rev-vdW-DF2 predicts that solid Ti(C5H5)Cl3 (molecular crystal, space group P21/m, 2 formula units per primitive cell) has a volumetric mass density of 1.828 g/cm^3, a unit cell dimension along the unique axis of 10.403 Å and a lowest optical phonon frequency at q = 0 of 19 cm^-1.
r2SCAN-D4//ωB97X-D3(BJ) predicts that electron-impact cracking of OsF4 gas to OsF3⁺ + F + 2e⁻ (remark: not checked against measurements; a ground state's spin is unsure) has a 0 K thermochemical threshold energy of 13.98 eV.
r2SCAN on HSE06 geometries predicts that a vacancy on the O sublattice adjacent to a vacancy on the Si sublattice in disilicon dinitride oxide (space group Cmc2_1, no. 36) (charge -3, spin 1/2, about C1 symmetry, nucleus: O with 2 Si at 1.63 Å, 3.83 Å from the atom with the most spin) has a ¹⁷O quadrupole coupling constant of -5.19 MHz and a Voronoi spin population of the atom of 0.003 electrons.
ωB97M-V//ωB97X-D3(BJ) predicts that gas-phase cleavage of Co(SiCl3)(CO)2⁺ into Co(CO)2 and SiCl3 with charge retention on SiCl3 (remark: not checked against measurements; the double hybrid and the other functionals disagree) has a dissociation energy at 0 K of 2.89 eV.
ωB97M-V/SMD//B3LYP-D4 predicts that the aqueous cleavage of the Si-F bond of Si(OH)2F-F by acid hydrolysis with H3O⁺ (3 further explicit waters, etchant at 1 mol/L, associative path) (remark: this method missed its lab check; probably too high, as the hydronium must stay beside the bond) has a Gibbs free energy of activation ΔG‡ at 25 °C for the greatest climb from the reactants or any previously reached minimum of 90.6 kJ mol⁻¹, a log10 of the reaction rate per bond in 1/s from the Eyring equation at 25 °C with 1 M etchant of -3.1 and a log10 of the bimolecular Eyring rate constant per bond (L mol⁻¹ s⁻¹, 25 °C, dilute limit) of -3.1.
HSE06 (partly with r2SCAN force constants) + T-matrix and Boltzmann transport predicts that Te incorporated on the C sublattice in 3C-silicon carbide (space group F-43m, no. 216) (q = +1, 1 unpaired spin, defect density 1e20 cm⁻³, RTA at 300 K without phonon-carrier scattering) (remark: the same calculation in r2SCAN missed its lab check on dopants that give free carriers; the defect's scattering is probably a little low; leaves out scattering by the defect's spin or reorientation; may not be converged in the phonon mesh) has a ν at 50% cumulative κL of 2.7 THz and a phonon MFP at 50% thermal conductivity accumulation of 370 nm.
PBEsol on rescaled r2SCAN geometries gives the interstitial O-O pair in ruthenium aluminide (space group Pm-3m, no. 221) (CsCl type structure, 108-site supercell, 2.38 Å apart, sharing 1 host neighbour, each O beside 2 Al and 2 Ru) (remark: not checked against measurements; the interaction reaches far, so further shells and periodic images may matter) a pair binding energy (positive when binding is favorable) of -0.281 eV.
r2SCAN+rVV10 predicts that a free-standing (100)-oriented anatase TiO2 film (I41/amd, 8 cation layers thick) (2×1 slab, 4 NH replacing as many O per surface per 72 Å² cell) (remark: not checked against measurements; sensitive to the arrangement of H) has an unsigned vacuum potential jump ΔV_vac between opposite faces of 0.00 eV and a shift in bulk-based ionization potential from the bare-slab value (averaged over both surfaces) of -0.76 eV.
r2SCAN+rVV10//rev-vdW-DF2 predicts that the reaction Al(iPr-amd)* → Al* + iPr-amd* on Al-terminated θ-CuAl2(001) (iPr-amd: N,N'-diisopropylacetamidinate) (remark: the same calculation in rev-vdW-DF2 missed its lab check; no saddle, as the path falls straight to the products) has a ΔE_max of the proposed path vs. adsorbed reactant of 0.57 eV.
r2SCAN on r2SCAN+rVV10 geometries gives an N atom (bonded to 2 C and Hf) of intact adsorbed Hf(NMe2)4 on pristine W(110) (areal coverage of 0.88 per square nanometer) (remark: at best metastable, as a reacted form is lower) a Bader charge on N in the ground state of -1.30 e.
ωB97M-V//PBE0-D3(BJ) gives the gas-phase reaction [Li(NH2)]2 → 2 Li(NH2) (remark: not checked against measurements) a reaction enthalpy for dissociation at 298 K of 253.5 kJ mol⁻¹, a reaction free energy at 298 K and 1 bar of 206 kJ mol⁻¹, a reaction free energy at 500 K and 1 bar of 174 kJ mol⁻¹ and a reaction free energy at 700 K and 1 bar of 143 kJ mol⁻¹.
B3LYP-D4/C-PCM predicts that Si-Si oxidation in SiH2(OH)-Si(GeH3)3 (SiGe model cluster) by H2O2(aq) (stepwise oxidative pathway, 1 M etchant, 3 added explicit waters) (remark: this method missed its lab check) has a free energy rise between the two structures that determine the ωB97M-V barrier (25 °C) of 86.5 kJ mol⁻¹.